Computed values

the reaction HI* → H* + I* on Al/Ni-terminated NiAl(110) precovered with 4.3 I per nm² (0.94 nm² cell) was studied in RPBE//rev-vdW-DF2, where its Ea,rev (from separately adsorbed products) equals 0.90 eV. the gas-phase reaction Sc(MeCp)3 → Sc(cyclo[C(CH2)CHCHCHCH])(MeCp) + cyclo[C(CH3)CHCH2CHCH] was studied in r²SCAN-D4//PBE0-D3(BJ) (remark: the same calculation in ωB97M-V missed its lab check on main-group barriers; the saddle lies below the separated products; a bond opens before this saddle, over an unknown barrier), where its transition-state enthalpy relative to reactants at 298 K, one step equals 150.0 kJ mol⁻¹. Within CCSD(T)//ωB97X-D3(BJ), gaseous Co(CO)2 (name: dicarbonylcobalt) (remark: not checked against measurements; a ground state's spin is unsure) is found to have an EA (adiabatic) of 0.63 eV and an anion vertical detachment energy of 0.69 eV. Within DFT (r2SCAN), interstitial H in non-crystalline InGaZnO₄ (charge -1, with H bonded to Zn at 1.70 Å, Ga at 1.86 Å, and 2.43 Å from the nearest O) (remark: a learned potential made the glass; this method's wavenumbers just missed their lab check) is found to have a highest-frequency H vibrational mode (harmonic) of 1375 cm^-1 and a net atomic charge of H from Bader analysis of -0.46 e. Within r²SCAN on HSE06 geometries, a substitutional Ge dopant complexed with a substitutional Zn dopant in Si (charge +1, spin 3/2, about C3v symmetry, nucleus: Zn with 3 Si at 2.44 to 2.45 Å and 1 Ge at 2.49 Å, part of the defect and with the most spin) (remark: the ground state is unsure; probably depends on the cell's size; sensitive to the k-mesh) is found to have a quadrupole coupling constant of ⁶⁷Zn of 5.83 MHz and a ∫(ρ↑ − ρ↓) dV over the atom's Voronoi cell of 0.287 electrons. Within DFT-PBEsol, Y-substituted m-phase Hf₀.₅Zr₀.₅O₂ (P21/c) with an Y cation fraction of 12.5% and a compensating O-vacancy fraction of 3.12% (clamped to the polar phase's (111) plane at +2% biaxial strain, in its own lowest orientation, one quasi-random Hf14Zr14Y4O62 cell) (remark: not checked against measurements) is found to have a short lattice constant of the pseudocubic cell of 5.007 Å, a middle pseudocubic lattice parameter of 5.140 Å and a long-axis lattice parameter of the pseudocubic cell of 5.333 Å. Within r²SCAN+rVV10, the reaction N-H* + MoCl5 → N-MoCl4* + HCl at a full inhibitor layer of HCOOH (bound by HCOOH + NH2* → CHO2* + NH3; 4.3 per nm²) on amorphous Si3N4 with 4.3 NH2 and 4.3 NH per nm² (1.16 nm² cell) (remark: not checked against measurements; its edge-sharing tetrahedra may be unusually reactive; one patch of a glass that a learned potential made; the slab has a lower form) is found to have a TS energy relative to separated reactants of 0.17 eV, an energy barrier with respect to the adsorbed state of 1.26 eV, a transition-state destabilization by the inhibitor (positive if raised), inhibited minus uninhibited surface at their respective best sites of 1.16 eV, an adsorbed-product state energy with respect to the isolated reactants of -1.01 eV and an overall energy change of reaction from isolated reactants to isolated products of -0.66 eV. Within RPA@PBEsol//r²SCAN+rVV10, HCl-adsorbed hydroxylated m-HfO₂ (001) surface, 7.6 bridging OH groups/nm² (coverage 0.95 per nm², intact) (remark: not checked against measurements; at best metastable, as a reacted form is lower in r2SCAN+rVV10) is found to have an energy of adsorption, negative when adsorption is favorable of -0.18 eV.